First-principles data

When the silver selenide AgSe in F$\bar{4}$3m, #216 (wavelength: 633, thickness: 10) is calculated with r²SCAN, the absolute reflectance anisotropy between polarizations at 633 nm is 0 points.
We ran r2SCAN+rVV10 on the Ca-Mg-Bi compound CaMg$_2$Bi$_2$ in P$\bar{3}$m1, #164 and found that its calculated density is 5.66 g/cm3, its decomposition energy ΔE$_d$ (compound minus competing phases) is -93 meV atom⁻¹ and its cohesive energy is 2.89 eV atom⁻¹. Experiment gives it a density of 5.8 g/cm³ (Al2CaSi2 type, direct density measurement).
We ran r2SCAN+U on the iron titanium tungsten oxide Fe$_5$Ti$_2$WO$_{12}$ in P1, #1 and found that its modulus of rigidity is 67 GPa and its E is 179 GPa.
We ran phonons at Γ and the response to a field (r2SCAN) on half-Heusler VCoSn (temperature: 300, bands: hse06, carriers: holes, doping: 19) and found that its DC dielectric constant specified in the AMSET settings is 44.4 and its effective energy of the polar optical phonons is 40 meV.